Simulation summary

According to LDA, monoclinic Na₂HgSnSSe₃ in Cm (remark: doubtful: it includes the strain energy of another functional's geometry) has a formation energy of -0.62 eV per atom. At the LDA level, triclinic Ge₂₀H₄₆N₂O₂Zn₂ in P1̄ (remark: doubtful: it includes the strain energy of another functional's geometry) shows a formation energy of -0.01 eV per atom. According to GGA-PBEsol, rhombohedral LaNiPd₃In in R3m has a formation energy of -0.59 eV per atom. According to HSE06, orthorhombic Sr₂Ni₄Mg₃Zn₃ in Cmmm (remark: doubtful: it includes the strain energy of another functional's geometry) has a formation energy of -0.12 eV per atom. According to rev-vdW-DF2, 1T-NbTe2 in P-3m1 has a formation energy of -0.41 eV per atom. At the TM level, cubic Ir₃Sn₇ in Im3̄m (remark: doubtful: it includes the strain energy of another functional's geometry) shows a formation energy of -0.40 eV per atom. At the r²SCAN level, tetragonal In₂BAl₂P₅ in I4̄m2 shows a formation energy of -0.33 eV per atom. According to LDA, orthorhombic BaTiSb₂ in Cmcm (remark: doubtful: it includes the strain energy of another functional's geometry) has a formation energy of -0.64 eV per atom. At the revTPSS level, Ge3SnC6 in R3m (remark: doubtful: it includes the strain energy of another functional's geometry) shows a formation energy of 0.77 eV per atom. At the GGA-PBEsol level, monoclinic Rb₂CdGeSe₄ in C2 shows a formation energy of -0.73 eV per atom. According to GGA-PBEsol, Ti2Fe7 in Fmmm has a formation energy of -0.18 eV per atom. At the vdW-DF-C09 level, monoclinic AsSbSTe₂ in Cm shows a formation energy of -0.01 eV per atom. At the r²SCAN level, Ba7Y3S2 in Cmmm (remark: doubtful: it includes the strain energy of another functional's geometry) shows a formation energy of -0.48 eV per atom. According to PET-OMAD-S+D3(BJ) (machine-learned potential), orthorhombic PNS₂Cl₆ in Immm has a formation energy of -0.42 eV per atom. At the PET-OMAD-S (machine-learned potential) level, rhombohedral InBPAs in R3m shows a formation energy of 0.03 eV per atom. According to LDA, Zr6FeAl2 in P-62m (remark: doubtful: it includes the strain energy of another functional's geometry) has a formation energy of -0.32 eV per atom. According to GGA-PBEsol, NpSn3 in Pm-3m has a formation energy of -0.13 eV per atom. At the GGA-PBEsol level, CsMnFeCl6 in P-31c (remark: not the ground state) shows a formation energy of -1.18 eV per atom. At the MS2 level, Rb4HfS4 in I-42m (remark: doubtful: it includes the strain energy of another functional's geometry) shows a formation energy of -1.41 eV per atom. According to mBEEF, rhombohedral HfV₃C₃Si in R3m (remark: doubtful: it includes the strain energy of another functional's geometry) has a formation energy of -0.53 eV per atom. At the GGA-PBEsol level, a freestanding sheet of Ge₄Se₃Te shows a formation energy of -0.12 eV per atom. According to LDA, tetragonal CoPtAg₂Al₄ in P4mm (remark: doubtful: it includes the strain energy of another functional's geometry) has a formation energy of -0.44 eV per atom. According to GGA-PBEsol, Zn2As2O7 in P-1 has a formation energy of -1.36 eV per atom. According to HSE06, monoclinic ZnSiPBi in Cc has a formation energy of -0.05 eV per atom.